tetragonal LaCuSb2O7Cl (space group P4/mmm)
functional: MS0
remark: doubtful: it includes the strain energy of another functional's geometry
ΔE_f: -1.66 eV atom⁻¹